First-principles data

CHNHC* dissociation to CHNC* + H* at the (10-11) surface of ruthenium by rev-vdW-DF2 (remark: this method missed its lab check) → activation barrier relative to the adsorbed reactant 1.10 eV
reaction CH* → C* + H* on Al/Sc-terminated Al3Sc(111) precovered with 14.6 N per nm², 1.16 nm² cell by rev-vdW-DF2 (remark: this method missed its lab check on clean surfaces' barriers; the surface itself rearranges; the layer rearranges into a lower form than its reference; the layer has a lower arrangement that the search missed; the barrier may be too high, as the path starts above the reactants' lowest state; counts from the reactant's rearranged layer; may include a further rebuilding of the surface) → activation barrier relative to the adsorbed reactant 1.86 eV
gaseous SiH(vinyl), name: hydrido(vinyl)silicon by binary-encounter-Bethe (BEB) theory on Hartree-Fock orbitals with an ωB97M-V threshold (remark: not checked against measurements) → maximum total ionisation cross section by electron impact 9.10 Å², electron energy E_max at peak ionization cross section 62 eV
yttrium aluminum garnet (Al5Y3O12), In_Al, on the 16a site with 6 O neighbours at a mean 1.92 Å by r²SCAN with HSE06 band edges → only stable charge state 0.00 e
gaseous InMe(OSiH3), name: methyl(siloxo)indium by ωB97M-V without VV10//ωB97X-D3(BJ) → molecular dipole moment 3.12 D
otherwise adsorbate-free Si0.75Ge0.25(001) 2×1 surface, epitaxially strained to Si (−1.0%), reaction H* + H* → H2(g) (recombinative desorption) at the two atoms of one dimer (Si-H and Si-H), 2.36 nm² cell by transition-state theory on HSE06-D3(BJ)//r²SCAN+rVV10 (remark: r2SCAN+rVV10 missed its lab check on barriers; one random arrangement of the alloy) → log₁₀ of the first-order rate constant for barrier crossing at 400 °C, in s⁻¹ -4.1, log₁₀ of the first-order rate constant for barrier crossing at 600 °C, in s⁻¹ 0.0, log₁₀ of the first-order rate constant for barrier crossing at 800 °C, in s⁻¹ 2.5, log₁₀ of the first-order rate constant for barrier crossing at 1000 °C, in s⁻¹ 4.2
monoclinic HfO2 (P2_1/c, no. 14), N_O–Ti_Hf center, in its lowest form at each charge by DD-r²SCAN (remark: not checked against measurements) → lowest principal elastic dipole moment at charge -1 and EF = Ev (positive sign: defect expands the lattice) -9.3 eV, P2 (principal elastic dipole components ordered P1 ≤ P2 ≤ P3, positive = expansive), q = -1, EF = E_VBM -2.7 eV, highest principal component of the elastic dipole tensor, P_max (charge state -1, Fermi level at the valence band maximum, positive for expansion of the host) -0.8 eV
Ti(CH3)Cl3 adsorbed on the Si-terminated C54 TiSi2(111) surface by rev-vdW-DF2 (remark: some starts fell apart, so it may be short-lived) → shortest Ti–Si bond length between adsorbate and surface 2.71 Å, shortest bond between an Ti atom of the adsorbate and an Ti atom of the surface 2.75 Å, shortest C–Si bond length between adsorbate and surface 1.96 Å, shortest Cl–Si bond length between adsorbate and surface 2.33 Å, intramolecular Ti–C bond length of the adsorbed species 2.61 Å, longest C–H bond in the adsorbed species 1.11 Å
Si (Fd-3m, no. 227), recoiling Si atom, bonded to 4 Si, 144-atom cell at 0 K, kicked along [0.77 -1 0.16], 43° from pointing at a bonded neighbour, on a line that passes 0.7 Å from the Si atom 3.8 Å ahead, one trajectory after a recoil of 14.3 eV by r²SCAN molecular dynamics → t(E_pot,max) 89.3 fs, displacement of the primary knock-on atom from its lattice site at maximum potential energy 3.90 Å, shortest Si-Si interatomic distance in the supercell during the trajectory 1.87 Å
the reaction SiHF2* → SiF2* + H* on Si-terminated PtSi(011) (axes b < a < c) by harmonic transition-state theory on RPBE//rev-vdW-DF2 → log10(k1/s⁻¹), forward step, T = 200 °C 5.6, log10(k1/s⁻¹), forward step, T = 300 °C 6.7, log10(k1/s⁻¹), forward step, T = 400 °C 7.5, log10 of the reverse rate coefficient in s⁻¹ per surface site at 300 °C, for unit coverages of the reacting species 5.3
Cu3Au-type Rh3Hf, r2SCAN structure by PBEsol + Boltzmann transport with a constant mean free path (remark: not checked against measurements) → transverse Lorentz-force magnetoresistance Δρ/ρ (mean over three axes, B × MFP = 100 T nm) 0.53 %, transverse Lorentz-force magnetoresistance Δρ/ρ (mean over three axes, B × MFP = 1000 T nm) 20 %, longitudinal orbital magnetoresistance Δρ/ρ at Bℓ = 100 T nm, averaged over three axes 0.20 %, longitudinal orbital magnetoresistance Δρ/ρ at Bℓ = 1000 T nm, averaged over three axes 4.0 %
the gas-phase dissociation RhClBr⁺ → RhBr + Cl⁺ by ωB97M-V//ωB97X-D3(BJ) (remark: not checked against measurements; a ground state's spin is unsure) → D(0 K) 6.01 eV
gas-phase dissociative ionization e⁻ + Zn(SiMe3) → Zn + SiMe3⁺ + 2 e⁻ by B2GP-PLYP-D3(BJ)//ωB97X-D3(BJ) (remark: not checked against measurements) → thermochemical onset at 0 K 6.75 eV
the aqueous cleavage of the Si-N bond of Si(SiH3)(NH2)2-NHSiH3 (a cluster model of silicon-rich nitride) by water (helped by H3PO4), 3 further explicit waters, etchant at 1 mol/L, a second alternative to the lowest path found, associative path by LC-ωPBE-D3(BJ)/SMD//B3LYP-D4 (remark: this method missed its lab check; ωB97M-V's Si-N barriers are far below those from measured etch rates) → Gibbs free energy barrier at 25 °C (largest rise from the reactants or any preceding minimum) 63.8 kJ/mol
Ta(CH3CH(CH2)CH3)Br4* + H* → TaBr4* + CH3CH(CH3)CH3* on the Al-terminated Al3Ta(110) surface by rev-vdW-DF2 → r(Ta···C) of the scissile bond in the transition structure 2.52 Å, C–H distance in the transition state, forming bond 1.47 Å, abs(ν_imag) at the TS, rigid slab 619 1/cm, transition-state net Bader charge of the adsorbate -1.67 e, ΔE_ZPE‡ for the forward reaction -0.01 eV
an isolated pair of neutral Se and In atoms, lowest electronic state found, positive if the In end is positive by scalar-relativistic r²SCAN → net electric dipole at a pair distance of 0.8 Å -1.15 D, net electric dipole at a pair distance of 0.9 Å -0.85 D, net electric dipole at a pair distance of 1 Å -0.67 D, net electric dipole at a pair distance of 1.1 Å -0.44 D, net electric dipole at a pair distance of 1.2 Å -0.17 D, net electric dipole at a pair distance of 1.3 Å 0.11 D